Simulation summary

Mn substituting for Al at the Σ3 (112)[11̄0] symmetric tilt grain boundary in CsCl-type NiAl, GB solute coverage = 1.24 atoms nm⁻² / r²SCAN / minimum Mn-Ni internuclear distance: 2.49 Å / minimum Mn-Al internuclear distance: 2.54 Å / change in grain boundary normal expansion with respect to the clean boundary: 0.00 Å / manganese solute magnetic moment: 3.66 μB